With r2SCAN+rVV10, we obtain for orthorhombic GeAsSe (space group Pnna, orthorhombic) a formation energy of a surface Se vacancy of 1.65 eV.
Calculations on monoclinic AsSe2 (space group C2, monoclinic) (element: Se) with r2SCAN+D4 yield a formation energy of a surface Se vacancy of 0.76 eV.
With r2SCAN+D4, we obtain for Si2Se (space group Cmcm) a formation energy of a surface Se vacancy of 2.62 eV.